Simulation summary

crystal; symmetry; system; functional; remark; result
Ca4Mg; P-421c; (110) surface, 5.0 Å film; MEAM (force field); -; E_surf 0.41 J/m²
CrTe₂I; C2/m; 2D sheet, 2 layers thick; rVV10; doubtful; average electron effective mass 0.68 m_e
In2CuMnS4; I-42m; Al substituting for Mn, 1 in 4; PBEsol; -; "DOS within ~0.4 eV of E_F 0.357 states/eV per atom; spin polarization P close to the Fermi level -42.04 %; cell spin magnetic moment 11.6 μ_B; largest single-site spin moment (m_max) 3.703 μ_B"
Cr3N2; R-3c; -; PBEsol; -; DOS within ~0.4 eV of E_F 0.998 states/eV per atom
Au₈Ag₃Ga₂; Cmmm; neutral silver-on-gold antisite defect (9-fold site), 26-atom supercell; r2SCAN; -; "average outward displacement of the defect's nearest neighbors 0.012 Å; maximum change in position of a host atom 0.067 Å"
Ag₃Cu₂Al₃; R3m; (112̄0)-oriented surface, film thickness 4.2 Å; HSE06; -; calculated bandgap 0.00 eV
WAs₂; C2/m; tantalum substitutional on tungsten, x_Ta = 25%; v2-sregTM; -; DOS within ~0.4 eV of E_F 0.434 states/eV per atom
SnHfSi₂O₇; C2; germanium substitutional on silicon, x_Ge = 25%; GW (G₀W₀@PBEsol); doubtful: the cells may differ in a second way, such as a distortion that only some of them made, so their differences needn't come from the stated change; "calculated largest energy gap near the Fermi level 4.676 eV; calculated electronic gap between occupied and empty levels 4.676 eV"
AlB2-type MoB₂; -; carbon substitutional on boron, 1/16 substitution; PBEsol; -; substitution energy 2.03 eV
TaMo2; P4/mmm; (110) surface, 6.7 Å film; EAM (force field); -; E_surf 2.15 J/m²
CuIrS2; P21/m; (110) surface, 12.2 Å film; HSE06; -; ionisation energy 5.90 eV
GdP₅; P2₁/m; (001)-oriented surface, film thickness 10.4 Å; PBEsol; doubtful: the cell's symmetry or starting geometry may have kept it from a lower structure; net spin moment 1.20 μB per atom
BaNiCu2; R3m; (11-20) surface, 6.3 Å film; PBEsol; -; E_surf 1.05 J/m²
post-perovskite MgGeO3; Cmcm; Co substituting for Ge, 1 in 6; HSE06; -; "cell length a 2.800 Å; b-axis lattice constant 9.313 Å; c lattice constant 6.899 Å; mean dopant-site bond length (CN = 6) 1.875 Å; relative change in mean atomic volume -0.795 %"
Zr5NbB4C; C2/m; -; r²SCAN+SOC; -; DOS within ~0.4 eV of E_F 0.392 states/eV per atom
SnTaNbO₆; Cm; (010)-oriented surface, film thickness 7.7 Å; HSE06; -; "mean nearest-neighbour distance 1.875 Å; vertical distance between the film's topmost and bottommost nuclei 7.163 Å; closest atom–atom distance 1.778 Å"
Fe₂AlSi; Pm3̄m; neutral vacancy on the iron sublattice, supercell size: 32 atoms, reference: pure elements; vdW-DF2; doubtful: it includes the strain energy of another functional's geometry; ΔE_f 1.11 eV
Ta₄Nb₂Mo; Cmmm; -; r²SCAN+SOC; -; mean atomic volume 18.1 Å³ per atom
Y₆AsP₄Bi; C2/m; -; PET-OMAD-S (machine-learned potential); -; mean atomic volume 23.6 Å³ per atom
Mg₂₅Mn₂Se₂₇; Imm2; closely spaced impurity pair; PBEsol+DMFT; -; "max. long-lived d moment (PM state) 4.835 μ_B; max. instantaneous d moment 4.852 μ_B"
Fe₂AlB₂; P4/mbm; cadmium substitutional on aluminum, 1/6 substitution; PBEsol; -; "DOS within ~0.4 eV of E_F 0.454 states/eV per atom; spin polarization P close to the Fermi level -10.54 %; cell spin magnetic moment 14.95 μ_B; largest single-site spin moment (m_max) 1.279 μ_B"
Ag5F6; C2/m; neutral Ag vacancy (site 1 of 3), 33-atom cell; PBEsol; -; "average outward displacement of the defect's nearest neighbors 0.385 Å; maximum change in position of a host atom 0.408 Å"
Bi2Si3O9; P63/m; Ag substituting for Bi, 1 in 4; MS0; -; "cell spin magnetic moment 2 μ_B; largest single-site spin moment (m_max) 0.688 μ_B"
Rb2LiRhH6; P-3m1; neutral Li vacancy, 60-atom cell, from the pure elements; HSE06; doubtful: it includes the strain energy of another functional's geometry; ΔE_f 4.00 eV
ScZrRuGa; P4mm; (110)-oriented surface, film thickness 9.2 Å; HSE06; -; electron work function 4.23 eV
NbCoB₂; Pnma; rhodium substitutional on cobalt, 1/8 substitution; HSE06; -; DOS within ~0.4 eV of E_F 0.308 states/eV per atom
Pd₆Au₂Ag; C2/m; neutral vacancy on the gold sublattice, supercell size: 36 atoms, reference: pure elements; r2SCAN; -; ΔE_f 1.61 eV
BaSrTiRuO6; F-43m; -; SevenNet-0 (machine-learned potential); doubtful: the cell and its end members may not have kept one structure; E_mix (ref. Sr₂TiRuO₆ and Ba₂TiRuO₆, both Fm3̄m) 6.617 meV atom⁻¹
ZnIrF₆; R3̄; neutral iridium-on-zinc antisite defect, supercell size: 32 atoms, reference: pure elements; r2SCAN; -; ΔE_f 3.94 eV
Cd6ZnSe3Te4; Cm; Sb substituting for Te (site 3 of 4), 8.33% Sb; r2SCAN; -; "cell length a 14.87 Å; b-axis lattice constant 4.400 Å; c lattice constant 13.48 Å; mean dopant-site bond length (CN = 4) 2.723 Å; relative change in mean atomic volume -0.194 %"
Zn₂STe; R3m; neutral vacancy on the tellurium sublattice (site 2 of 2), supercell size: 32 atoms, reference: pure elements; r2SCAN; -; ΔE_f 3.01 eV
ZrAgZn₂; Fm3̄m; (110)-oriented surface, film thickness 11.3 Å; r²SCAN+SOC; -; E_surf 1.44 J/m²